Calculations on cubic LiYRhSb (F4̄3m) with DFT-r2SCAN yield an E_form of -0.93 eV/atom.

With WC, we obtain for orthorhombic Ti₂PdAuGa₄ (Amm2) (remark: doubtful: it includes the strain energy of another functional's geometry) an E_form of -0.41 eV/atom.

Calculations on rhombohedral Ru₂RhNi₂Co₅ (R3̄m) with SevenNet-l3i5 (machine-learned potential) yield an E_form of 0.13 eV/atom.

With DFT-r2SCAN, we obtain for monoclinic CuHg₂AlSe₄ (Cm) an E_form of -0.45 eV/atom.

Calculations on monoclinic Sb₂STe₂ (C2/m) with mBEEF (remark: doubtful: it includes the strain energy of another functional's geometry) yield an E_form of 0.04 eV/atom.

With PET-OMAD-S (machine-learned potential), we obtain for rhombohedral NbV₂C₂ (R3̄m) an E_form of -0.55 eV/atom.

Calculations on rhombohedral VB₂ (vanadium diboride) (R3̄m) with DFT-HSE06 (remark: doubtful: it includes the strain energy of another functional's geometry) yield an E_form of -0.71 eV/atom. In experiments on VB2 (P6/mmm), the formation enthalpy is -48.7 kcal/mol, or -0.704 eV/atom (298 K).

Calculations on orthorhombic Hf₂SiGeO₈ (Cmmm) with DFT-HSE06 (remark: doubtful: it includes the strain energy of another functional's geometry) yield an E_form of -2.87 eV/atom.

Calculations on triclinic V₉S₈ (P1) with DFT-PBEsol yield an E_form of -1.05 eV/atom.

With PET-OMAD-S (machine-learned potential), we obtain for triclinic CaAsP₂ (P1̄) an E_form of -0.60 eV/atom.

With PET-OMat-S (machine-learned potential), we obtain for cubic Ni₂FeAl (Fm3̄m) an E_form of -0.31 eV/atom.

Calculations on trigonal SrFe₂Se₆ (P3̄1m) with DFT-r2SCAN (remark: doubtful: the cells may be in different spin or electronic states, so their differences needn't come from the stated change) yield an E_form of -0.54 eV/atom.